| compound | symmetry | theory | remark | formation energy referenced to the R3m phases of Cd4STe3 and Cd4SeTe3 [meV per atom] |
|---|---|---|---|---|
| Cd8SeSTe6 | Pm | vdW-DF2 | doubtful: it includes the strain energy of another functional's geometry | -0.550 |